* (211) YNi4In6 surface in I-42m, no spin: r2SCAN surface energy 1.27 J/m2
* (22-1) Cu2InSe3 surface in Cc: r2SCAN+rVV10 surface energy 0.64 J/m2
* (110) Hf3CdN surface in Pm-3m: r2SCAN surface energy 2.06 J/m2
* Zr4Ni2N in Fd-3m, (210) surface, no spin: PBEsol surface energy 2.29 J/m2
* PrScS3 in Pnma, (100) surface: r2SCAN surface energy 0.77 J/m2
* (20-1) MgV2O6 surface in C2/m: r2SCAN surface energy 0.52 J/m2
* (111) SrEr2Se4 surface in P2/m: r2SCAN+rVV10 surface energy 0.54 J/m2
* (221) Cu2O surface in Pn-3m: r2SCAN surface energy 1.00 J/m2